| Compound | Symmetry | System | Method | Remark | Result |
|---|---|---|---|---|---|
| zincblende aluminium arsenide | F-43m | O_As–Be_Al complex, global-minimum configuration found for each charge state | DD-r2SCAN | not checked against measurements | Ω_rel at q = 0 -29.5 Å3; dE_f/dε for biaxial strain in the (001) plane, tension positive, q = 0 151 meV/%; strain sensitivity of the defect formation energy under [110] uniaxial tensile stress, signed minimum over orientations (q = 0) 25 meV/%; highest slope of formation energy vs. tensile strain among defect orientations, uniaxial stress along [110], charge 0 124 meV/% |
| HfO2 | Pca21 | C on O's site next to C on O's site, charge -1, spin 1/2, on the O site with 4 Hf at a mean 2.18 Å and the O site with 4 Hf at a mean 2.18 Å, about C1 symmetry, nucleus: Hf with 6 O at 2.05 to 2.42 Å and 1 C at 2.52 Å, 2.52 Å from the atom with the most spin | r2SCAN on HSE06 geometries | the electron may be partly the host's own | site spin magnetisation (Voronoi-cell integration) 0.055 electrons |